r²SCAN+rVV10 predicts that Sr3SnBi3 (Pnma) has a nearest neighbours (Sn–Bi) of 2.97 Å and a nearest neighbours (Sr–Bi) of 3.39 Å.

r2SCAN gives LuThPd₂ (No. 38) a nearest neighbours (Th–Pd) of 2.89 Å and a nearest neighbours (Lu–Pd) of 2.94 Å.

r2SCAN gives PrDyCrN₄ (No. 11) a nearest neighbours (Cr–N) of 1.69 Å, a nearest neighbours (Dy–N) of 2.34 Å and a nearest neighbours (Pr–N) of 2.52 Å.

r2SCAN predicts that La₈AgIn₂ (No. 71) has a nearest neighbours (La–Ag) of 3.09 Å, a nearest neighbours (La–La) of 3.23 Å and a nearest neighbours (La–In) of 3.38 Å.

r2SCAN gives CaPt₂GeSi (No. 129) a nearest neighbours (Pt–Si) of 2.36 Å, a nearest neighbours (Pt–Ge) of 2.54 Å and a nearest neighbours (Ca–Pt) of 3.20 Å.

r2SCAN gives BaRh₂GaP (No. 107) a nearest neighbours (Rh–P) of 2.31 Å, a nearest neighbours (Rh–Ga) of 2.47 Å and a nearest neighbours (Ba–P) of 3.41 Å.

r2SCAN predicts that LiEu₂H₄ (No. 139) has a nearest neighbours (Li–H) of 1.87 Å and a nearest neighbours (Eu–H) of 2.43 Å.

r2SCAN gives LaRh₂SnSb (No. 129) a nearest neighbours (Rh–Sb) of 2.57 Å, a nearest neighbours (Rh–Sn) of 2.66 Å and a nearest neighbours (La–Rh) of 3.41 Å.

r²SCAN+U predicts that Ba3GaPu2O9 (P3) has a nearest neighbours (Ga–O) of 1.98 Å, a nearest neighbours (Pu–O) of 2.13 Å and a nearest neighbours (Ba–O) of 2.93 Å.

r2SCAN gives SrCuH2F8 (P-1) a nearest neighbours (H–F) of 0.98 Å, a nearest neighbours (Cu–F) of 1.76 Å and a nearest neighbours (Sr–F) of 2.54 Å.

r2SCAN predicts that Pa₂Ru₆P (No. 225) has a nearest neighbours (Ru–P) of 2.21 Å and a nearest neighbours (Pa–Ru) of 2.95 Å.

r2SCAN predicts that PbLaO₂Cl (No. 11) has a nearest neighbours (Pb–O) of 2.32 Å, a nearest neighbours (La–O) of 2.34 Å and a nearest neighbours (La–Cl) of 3.03 Å.

r2SCAN gives CaAl₂SiO₆ (No. 1) a nearest neighbours (Si–O) of 1.62 Å, a nearest neighbours (Al–O) of 1.71 Å and a nearest neighbours (Ca–O) of 2.33 Å.

r²SCAN+U predicts that Rb₃K₃CoF₈ (No. 166) has a nearest neighbours (Co–F) of 2.09 Å, a nearest neighbours (K–F) of 2.61 Å and a nearest neighbours (Rb–F) of 2.74 Å.

r2SCAN predicts that Nb₄Rh₃Pt₂ (No. 12) has a nearest neighbours (Nb–Rh) of 2.72 Å, a nearest neighbours (Nb–Pt) of 2.75 Å and a nearest neighbours (Nb–Nb) of 2.76 Å.

r2SCAN predicts that MoRhPt2 (I-4m2) has a nearest neighbours (Mo–Pt) of 2.75 Å and a nearest neighbours (Rh–Pt) of 2.75 Å.